According to GGA-PBEsol, the band of the symmetric Mo-Cl stretch of Cl bonded to Mo (one mode per cell) at the reacting site before the step O-MoCl4* + AlEt3 → O-MoEtCl3* + AlEt2Cl (earlier: MoCl5 binds at O-H and loses Cl as HCl) on hydroxylated (101) face of α-cristobalite SiO₂ with 4.9 OH nm⁻² present as single silanols (1.6 nm² surface cell) has an average bond length for the stretching mode of 2.244 Å.
According to LAK on r2SCAN geometries, P6_3mc AlN with a substitutional Si_Al concentration of 6.7×10²⁰ cm⁻³ (1.39% of Al sites) (neutral dopant array, unrelaxed cell (undoped r2SCAN lattice), site symmetry m, SOC off) (remark: not checked against measurements; another form is close in energy, and other methods may prefer it) has a Si contribution to the conduction band minimum of 1.6 % and a CBM exchange splitting ΔE_ex (minority − majority) of -0.060 eV.
According to harmonic transition-state theory on RPBE//rev-vdW-DF2, the reaction Zr(N(CH3)2)3(Cp)* + H* → Zr(N(CH3)2)2(Cp)* + HN(CH3)2* on Al-terminated D023-ZrAl3(110) (remark: the saddle is only one stage's, and another may be higher; DFT didn't follow the whole path) has a log10 of the forward rate coefficient in s⁻¹ per surface site at 200 °C, for unit coverages of the reactants of -0.9, a log10 of the forward rate coefficient in s⁻¹ per surface site at 300 °C, for unit coverages of the reactants of 1.6, a log10 of the forward rate coefficient in s⁻¹ per surface site at 400 °C, for unit coverages of the reactants of 3.3 and a log10 of the reverse rate coefficient in s⁻¹ per surface site at 300 °C, for unit coverages of the reacting species of -9.4.
At the PBEsol on HSE06 geometries level, a Si dangling bond (backed by two Ge and one O) with added OH (charge 0; 0.4 Å into the amorphous SiO2 from the Si0.75Ge0.25/SiO2 interface at the channel's lower face; nearest its centre are O at 0.5 Å, H at 1.0 Å and Si at 1.3 Å) in a stack of Si₀.₇₅Ge₀.₂₅(001) channel strained to Si with HfO₂/SiO₂ as gate dielectric (remark: atoms' shifts narrowly missed their lab check; one small model of the interface; the alloy is an ordered stand-in) shows a defect-induced initial-state Si 2p CLS of a single atom at 3.7 Å from the centre of the defect of 0.10 eV, a defect-induced initial-state Si 2p CLS of a single atom at 3.9 Å from the centre of the defect of 0.00 eV, a defect-induced initial-state Si 2p CLS of a single atom at 4.0 Å from the centre of the defect of 0.11 eV, a defect-induced O 1s core-level binding energy shift (initial-state approximation, mean of 2 atoms at 4.0 Å from the defect centre) of 0.03 eV, a defect-induced initial-state O 1s CLS of a single atom at 4.1 Å from the centre of the defect of -0.03 eV and a defect-induced initial-state Si 2p CLS of a single atom at 4.1 Å from the centre of the defect of 0.04 eV.
At the HSE level, a normally bonded Si-Si pair near the interface between SiO₂ and the (001) face of Si₀.₅Ge₀.₅ constrained to the Si in-plane lattice parameter (1.5 Å into the Si0.5Ge0.5 from interface 1, at a site bonded to 1 Ge + 1 O + 2 Si) (remark: one site in one model; this method missed its lab check) shows an isotropic Ge-73 hyperfine coupling constant of the atom with the largest spin density, charge state -1 of -149.3 MHz.
According to r2SCAN on HSE06 geometries, substitutional Li on the Ga site adjacent to substitutional Al on the Ga site (LiGa–AlGa) in β-Ga₂O₃ (space group C2/m) (charge 0, spin 1, on the Ga site with 4 O at a mean 1.84 Å and the Ga site with 6 O at a mean 2.00 Å, about C1 symmetry, nucleus: O with 3 Ga at 1.85 to 2.00 Å, 2.49 Å from the atom with the most spin) has an oxygen-17 quadrupole coupling constant (QCC) of 2.91 MHz and a net unpaired spin inside the atomic Voronoi polyhedron of 0.157 electrons.
According to RPBE on r2SCAN geometries, one impact of a neutral 25 eV Ar atom on initially bare W(110), after adding 7.1 Cl per nm² (incident along the normal, on a line that passes 1.48 Å from Cl 1.9 Å above the top and 0.57 Å from W at the top, slab at 0 K, at the moment of the greatest force on the projectile) (remark: not checked against measurements; one trajectory, not a mean) has a P.E. w.r.t. the resting slab and a non-interacting projectile of 13.11 eV.
According to r2SCAN+rVV10//rev-vdW-DF2, the reaction CCHCO* → CHC* + CO* on Pt(111) (remark: not checked against measurements) has a reaction energy at infinite separation of the adsorbed species of -0.14 eV.
At the HSE06 on r2SCAN geometries level, an O atom (bonded to 3 In and 1 Ga; 2.56 Å from the defect) at an O vacancy (charge 0; the missing O was bonded to 4 In; nearest metals In at 1.8 Å, In at 1.9 Å, In at 2.4 Å, In at 2.5 Å and Ga at 3.5 Å) in amorphous In-Ga oxide (In:Ga = 2:1) (remark: such values missed their lab check; a learned potential made the glass) shows a ¹⁷O quadrupole coupling constant (C_Q) of 2.58 MHz.
At the HSE06 ΔSCF on r2SCAN+rVV10 geometries level, an N atom (in C6H18HfN3; bonded to 2 C, and to Ge of the surface) of the adsorbed product of the step Hf(NMe2)3* → Hf(NMe2)2* + NMe2* (earlier: Hf(NMe2)4 dissociates at its bond to NMe2) on bare Ge(100), with buckled dimers (p(2×2)) (coverage 0.78 per nm²) (remark: not checked against measurements; the product may have lower forms) shows a shift of the nitrogen 1s binding energy from that of nitrogen bonded to 2 C and one Hf in tetrakis(dimethylamino)hafnium vapour of 0.07 eV.
At the ωB97X-D3(BJ) level, the product complex of the gas-phase protolysis GaF3 + HBr → GaBrF2 + HF (singlet) shows a Ga–F separation for the bond that undergoes scission in the reaction of 2.16 Å, a Mayer bond order for the gallium–fluorine bond that undergoes cleavage in the reaction of 0.29, a H–Br separation for the bond that undergoes scission in the reaction of 3.90 Å, a Mayer bond order for the hydrogen–bromine bond that undergoes cleavage in the reaction of 0.00, a Ga–Br separation for the bond created by the reaction of 2.24 Å and a Mayer bond order of the Ga–Br bond formed in the reaction of 1.18.
At the r2SCAN+rVV10 level, the band of the wag of SH2 bonded to Zn (the lower in wavenumber of 2 such; 2 modes per cell) at the reacting site before the step S-H* + SiMe3(NMe2) → S-SiMe3* + HNMe2 on ZnS(110) (B3 structure) with a partially dissociated H₂S layer (1:1 with surface Zn, one-third present as SH + H) (1.2 nm² surface cell) (remark: not checked against measurements) shows an out-of-plane IR intensity per cell of 3.0 km/mol.
According to CCSD(T)//ωB97X-D3(BJ), WF₅I + HI → WF₄I₂ + HF (gas-phase protonolysis) (remark: the same calculation in ωB97M-V missed its lab check on activation energies; part of the path wasn't followed, so the barrier may be higher; its basis overbinds saddles with such heavy atoms, so the barrier is probably too low) has a ΔH‡ (298 K, singlet path, vs. separated reactants) of 102.5 kJ mol⁻¹.
At the HSE level, an As vacancy defect adjacent to substitutional Be on the Ga site (VAs–BeGa) in GaAs (μ_tot(q = -1) = 1 μB, μ_tot(q = -2) = 0 μB) (remark: one charge is never the lowest (negative U); the pair isn't bound at some charges; one vibration describes it poorly; from an extrapolated curve; such barriers missed their lab check, and real ones can be far lower) shows a classical thermal barrier for hole capture from the 1D configuration-coordinate model, starting charge state -2 of 2.41 eV.
According to PBEsol ΔSCF on r2SCAN geometries, substitutional S on the Sb site (SSb) in GaSb (charge +1, atom: Ga with 1 S at 2.54 Å and 3 Sb at 2.67 Å, 2.5 Å from the defect) (remark: such values missed their lab check, which had only other elements; one k-point can split like atoms by about 0.3 eV) has a Ga 2p core-level shift relative to the perfect crystal of 0.52 eV.
At the HISS level, an O vacancy with added 2 H near the interface of amorphous Al2O3 on amorphous SiO2 (5.2 Å into the amorphous Al2O3 from interface 1) (remark: one site in one model; a nearby site is lower; a lower state of another sort isn't counted; includes a wider rearrangement of the stack; a lower structure may be missing; not checked against measurements) shows a total energy gain from adding 2 free H atoms, charge state +2 throughout of 5.97 eV and a total binding energy with respect to 2 isolated H atoms (positive = stable), Fermi level at the middle of the a-Al₂O₃ band gap of 5.97 eV.
According to RPBE on r2SCAN+rVV10 geometries, a short-circuited WN(0001)/Zn₀.₆₇Mg₀.₃₃O(0001)/WN(0001) capacitor with a wurtzite film and N-terminated electrodes (thickness 8 cation layers, zigzag-chain ordering of the minority cation, WN in the NiAs structure strained to the film's in-plane lattice, single domain, abrupt interfaces) (remark: not checked against measurements; an electrode reconstructed; carriers spilled into the film in r2SCAN+rVV10, so barriers and fields reflect a pinned band edge, not the interface) has an out-of-plane electric field E_film (negative if opposed to the polarization P) of -2.7 MV/cm.
According to TASK on r2SCAN+rVV10 geometries, a shorted capacitor of polar (Pca21) Hf0.5Zr0.5O2 (001) between Ta-ended TaN(111) electrodes (8 cation planes thick, ordered alloy, rock-salt TaN strained to fit the film, abrupt single-domain model, polarization counted from cubic fluorite, with 1 O added for each outermost cation at its top interface, polarized toward the top interface) (remark: not checked against measurements; an electrode reconstructed; an electrode reconstructed in the reference capacitor) has a Δ(E_CBM − E_F) at the top interface relative to the stoichiometric termination of -1.37 eV.
According to optB86b-vdW on r2SCAN geometries, Sb solute in Mo₂C (space group Pbcn) (rich limits from the elemental reference phases or the onset of spontaneous vacancy formation, neglecting secondary compound phases) (remark: the same calculation in r2SCAN missed its lab check; this route is in doubt) has an activation energy for Mo-vacancy-mediated diffusion at equilibrium under Mo-rich conditions, referenced to the most stable site of 4.81 eV and an activation energy for Mo-vacancy-mediated diffusion at equilibrium under C-rich conditions, referenced to the most stable site of 4.53 eV.
According to DD-PBE0 on HSE06 geometries, substitutional Sr on the Hf site adjacent to substitutional N on the O site (SrHf–NO) in monoclinic HfO₂ (space group P2₁/c) (charge +2, spin 1/2, on the O site with 3 Hf at a mean 2.08 Å, about C1 symmetry, nucleus: Hf with 7 O at 2.03 to 2.36 Å, 3.24 Å from the atom with the most spin) (remark: the isotropic part lacks core polarization) has an isotropic hyperfine coupling constant of ¹⁷⁷Hf of 17.4 MHz and a dipolar ¹⁷⁷Hf hyperfine coupling constant T (A∥ = a_iso + 2T) of 1.88 MHz.
At the r2SCAN+rVV10 level, an N atom (in C9H24N3Zr; bonded to 2 C and Zr; accepting an H bond from O; one of 3 alike) of the adsorbed product of the step O-H* + Zr(NEtMe)4 → O-Zr(NEtMe)3* + HNEtMe on hydroxylated alpha-phase Al₂O₃ (0001) with 15.3 × 10¹⁴ bridging OH groups per cm² (adsorption density 0.73 nm⁻²) (remark: the product may have lower forms) shows a minimum N–C bond length of 1.45 Å, a length of the longest nitrogen–carbon bond of 1.46 Å, a N–Zr bond length of 2.13 Å, a length of the hydrogen bond accepted from oxygen, measured between H and the acceptor of 2.11 Å and a height above the topmost non-hydrogen atom of the adsorbate-free surface of 2.6 Å.
According to HSE, an interface-adjacent O interstitial in the Al₂O₃/GaN(0001) heterostructure (at 5.1 Å from interface 2 into amorphous Al₂O₃ (GaN (0001̄), N face, against Al₂O₃), q = 0: bonded to 2 Al + 1 O, q = -2: bonded to 3 Al) (remark: one site in one model; this method missed its lab check; includes rebonding) has a 1D configuration coordinate offset ΔQ, charge states 0/-2 of 7.7 amu^½ Å.
According to optB88-vdW//rev-vdW-DF2, SiCl4 adsorbed on Si-terminated PtSi(011) (axes b < a < c) precovered with 3.8 CH2CHCH2 per nm² (supercell area of 1.58 nm²) (remark: the same calculation in rev-vdW-DF2 missed its lab check on clean surfaces) has a chemisorption or physisorption energy (negative if bound) of -0.68 eV and a shift in adsorption energy vs. the clean surface (positive if weaker) of -0.17 eV.
At the r2SCAN with half a core hole level, an O atom (neighbours In at 2.10 Å (which has 5 O), In at 2.13 Å (5 O), In at 2.22 Å (6 O), In at 2.31 Å (6 O)) in amorphous In-Ga-Zn oxide (In:Ga:Zn = 2:3:1) (defect-free, quenched sample 2, 1 eV broadening, energy scale calibrated to ZnO's measured peak) (remark: not checked against measurements; a learned potential made the glass) shows a X-ray absorption cross-section σ at O K-edge peak 1 of 4 of 1.05 Mb, a cross section at the 2nd of 4 maxima in the O K-edge NEXAFS of 1.11 Mb, an O K-edge XAS peak height (absolute cross section, 3rd of 4 peaks) of 1.17 Mb and an O K-edge NEXAFS peak height (absolute cross section, 4th of 4 peaks) of 0.43 Mb.